First-principles data

We ran r2SCAN on Li4As2O7 (P-1, No. 2) (temperature: 300 K) and found that its 50% thermal conductivity accumulation frequency is 54 cm⁻¹ and its 90% thermal conductivity accumulation frequency is 195 cm⁻¹.
We ran HSE06+SOC on mobile electrons in Hg2(H4TeO6)(H6TeO6)·2H2O (P-1, No. 2) and found that its S at carrier concentration 1e+18 cm⁻³ and T = 600 K is -662 μV/K, its S at carrier concentration 1e+19 cm⁻³ and T = 600 K is -464 μV/K, its S at carrier concentration 1e+20 cm⁻³ and T = 600 K is -268 μV/K and its S at carrier concentration 1e+21 cm⁻³ and T = 600 K is -84 μV/K.
When RhLaSr3O6 (R-3c, No. 167) (temperature: 300 K) is calculated with r2SCAN, the 50% thermal conductivity accumulation frequency is 61 cm⁻¹ and the 90% thermal conductivity accumulation frequency is 186 cm⁻¹.
We ran r2SCAN+SOC on mobile electrons in SbSBr (Pnma, No. 62) and found that its S at carrier concentration 1e+18 cm⁻³ and T = 900 K is -667 μV/K, its S at carrier concentration 1e+19 cm⁻³ and T = 900 K is -469 μV/K, its S at carrier concentration 1e+20 cm⁻³ and T = 900 K is -271 μV/K and its S at carrier concentration 1e+21 cm⁻³ and T = 900 K is -85 μV/K.